First-principles data

Within r²SCAN+rVV10, Cu2ZnMnTe4 in I-42m is found to have a Cu spin moment magnitude (with SOC) of 0.16 Bohr magnetons, a Mn spin moment magnitude (with SOC) of 4.07 Bohr magnetons and a net spin moment μS from a spin-orbit calculation of 3.39 μB per formula unit.
Within DFT (r2SCAN), Cs2NpB2O7 in C2/c is found to have a Np spin moment magnitude (with SOC) of 0.79 Bohr magnetons and a net spin moment μS from a spin-orbit calculation of 0.95 μB per formula unit.
Within r²SCAN+rVV10, Tl2HgReCl8 in P-1 is found to have a Re spin moment magnitude (with SOC) of 1.74 Bohr magnetons.
Within r²SCAN+U, NiPu2O8 in C2/m is found to have a Ni spin moment magnitude (with SOC) of 1.64 Bohr magnetons and a Pu spin moment magnitude (with SOC) of 1.04 Bohr magnetons.
Tl4Pa3NpO12 in Im-3m was studied in DFT (r2SCAN), where its Np spin moment magnitude (with SOC) equals 1.70 Bohr magnetons.
FePaF6 in Immm was studied in r²SCAN+U, where its Fe spin moment magnitude (with SOC) equals 3.50 Bohr magnetons, its Pa spin moment magnitude (with SOC) equals 0.76 Bohr magnetons and its net spin moment μS from a spin-orbit calculation equals 4.94 μB per formula unit.
Within r²SCAN+U, Ca3Mn2W2O12 in P1 is found to have a Mn spin moment magnitude (with SOC) of 3.28 Bohr magnetons.
Tl3Bi2UTe6 in C2/m was studied in r²SCAN+rVV10, where its U spin moment magnitude (with SOC) equals 2.52 Bohr magnetons.